DFT results

| formula | space group | case | method | remark | result |
|---|---|---|---|---|---|
| InHfSeS | R3m | - | LDA | doubtful: it includes the strain energy of another functional's geometry | energy of formation -1.09 eV per atom |
| Ga5PAs3Sb | R3m | under uniaxial strain of +2.25% in the [11-20] direction | HISS | - | volume 23.3 Å³ per atom |
| PdSiS3 | C2/m | -0.75% uniaxial strain along [010] | LDA | - | energy relative to the unstrained cell 0.467 meV/atom; uniaxial stress, positive in tension -1.047 GPa |
| CdSn3O4 | Amm2 | - | PBEsol+D3(BJ) | doubtful: it includes the strain energy of another functional's geometry | energy of formation -1.27 eV per atom |
| monoclinic MoZnO4 | - | (100) plane strained biaxially by -4.5% | r2SCAN | - | lowest optical phonon at the zone centre (negative if imaginary) 107.0 cm⁻¹ |
| In2Pd | Fm-3m | - | HSE06 | - | volume 21.9 Å³ per atom |
| RbKH2F4 | I422 | - | vdW-DF2 | - | lowest optical phonon at the zone centre (negative if imaginary) 93.33 cm⁻¹ |
| Sc4SeTe5 | R-3m | - | HSE06 | - | calculated smallest direct gap 1.655 eV |